DFT results

Al2ZnAg (P2/m) by DFT (r2SCAN) → mean atomic volume 15.9 Å3/atom